DFT results

## Mg2FeCu7In2 (P21), middle pair
DFT-r2SCAN results
density of states within about 0.4 eV of the Fermi level: 0.417 states/eV per atom
spin polarisation near the Fermi level: -8.68 %
net spin moment of the cell: 5.903 μB
largest spin moment on one atom: 3.022 μB

## Sr2TiAlO6 (Fm-3m)
optB86b-vdW results
density of states within about 0.4 eV of the Fermi level: 0.480 states/eV per atom

## LaZnAl (C2/m), neutral Zn-on-Al antisite, 24-atom cell
DFT-HSE06 results
density of states within about 0.4 eV of the Fermi level: 0.375 states/eV per atom

## Sc3Ru3BP2 (P-62m), Cu substituting for Ru, 11.1% Cu
DFT-PBEsol results
density of states within about 0.4 eV of the Fermi level: 0.360 states/eV per atom

## Ca2ZnNBi (No. 123)
PBEsol+D3(BJ) results
density of states within about 0.4 eV of the Fermi level: 0.134 states/eV per atom

## Mg2Ru2P (No. 12), neutral interstitial O, supercell of 30 atoms
DFT-PBEsol results
density of states within about 0.4 eV of the Fermi level: 0.414 states/eV per atom

## Ba2CaReO6 (Fm-3m)
DFT-r2SCAN results
density of states within about 0.4 eV of the Fermi level: 0.487 states/eV per atom

## Sc4SbTe3 (No. 65), substitutional As impurity at the Sb site, 1-in-4 replacement
DFT-r2SCAN results
density of states within about 0.4 eV of the Fermi level: 0.639 states/eV per atom

## Zr5Sn4 (P63/mcm)
DFT (LDA) results
density of states within about 0.4 eV of the Fermi level: 0.574 states/eV per atom

## Hf3Zr2S6Te4 (No. 1), neutral vacant Te site (site 3 of 4), supercell of 30 atoms
DFT-r2SCAN results
density of states within about 0.4 eV of the Fermi level: 0.384 states/eV per atom

## Fe4CoNi3 (No. 139)
GAM results
density of states within about 0.4 eV of the Fermi level: 0.830 states/eV per atom
spin polarisation near the Fermi level: -67.95 %
largest spin moment on one atom: 2.788 μB

## Mg5Rh6Bi (No. 12), neutral vacant Mg site (site 2 of 3), supercell of 36 atoms
DFT-HSE06 results
density of states within about 0.4 eV of the Fermi level: 0.328 states/eV per atom

## NbPd2 (Immm), Bi substituting for Nb, 1 in 9
r2SCAN+SOC results
density of states within about 0.4 eV of the Fermi level: 0.651 states/eV per atom

## HfZrNi2Ge4 (P4mm), W substituting for Zr, 1 in 4
DFT-r2SCAN results
density of states within about 0.4 eV of the Fermi level: 0.601 states/eV per atom

## Pd2AgZn (Fm-3m), neutral Pd-on-Ag antisite, 32-atom cell
DFT (LDA) results
density of states within about 0.4 eV of the Fermi level: 0.261 states/eV per atom

## CePd2Ge2 (No. 139)
DFT-PBEsol results
remark: doubtful
density of states within about 0.4 eV of the Fermi level: 2.070 states/eV per atom

## ScCo2In (P4/mmm), neutral Sc vacancy, 32-atom cell
HISS results
density of states within about 0.4 eV of the Fermi level: 0.282 states/eV per atom

## TiTaO4 (Cmm2), Sn substituting for Ti (site 2 of 3), 1 in 6
DFT-r2SCAN results
density of states within about 0.4 eV of the Fermi level: 0.283 states/eV per atom
spin polarisation near the Fermi level: 62.15 %
net spin moment of the cell: 4.007 μB
largest spin moment on one atom: 0.751 μB

## Hf3NbCo8 (No. 160)
r2SCAN+rVV10 results
density of states within about 0.4 eV of the Fermi level: 0.896 states/eV per atom
spin polarisation near the Fermi level: -6.47 %
largest spin moment on one atom: 1.442 μB

## Hf5NbRu6 (No. 71)
DFT (LDA) results
density of states within about 0.4 eV of the Fermi level: 0.579 states/eV per atom

## LaY2B6 (R-3m)
DFT-HSE06 results
density of states within about 0.4 eV of the Fermi level: 0.298 states/eV per atom
energy of mixing from YB2 and LaB2 in the P6/mmm structure: 46.02 meV/atom

## InSe (No. 59), substitutional Sn impurity at the In site (6-fold site), 1-in-12 replacement
DFT-r2SCAN results
density of states within about 0.4 eV of the Fermi level: 0.158 states/eV per atom

## Mg2Pd3Sn2 (No. 160), neutral antisite Mg on the Pd sublattice (site 1 of 3), supercell of 28 atoms
DFT-PBEsol results
density of states within about 0.4 eV of the Fermi level: 0.379 states/eV per atom

## Co7Pd (No. 187), neutral interstitial H, supercell of 24 atoms
DFT-PBEsol results
density of states within about 0.4 eV of the Fermi level: 0.868 states/eV per atom
spin polarisation near the Fermi level: -52.50 %
net spin moment of the cell: 34.94 μB
largest spin moment on one atom: 1.725 μB